Calculated properties

rhombohedral As₆Ga₇P (R3m) by r2SCAN+rVV10 (remark: doubtful: it includes the strain energy of another functional's geometry) => E_form -0.44 eV per atom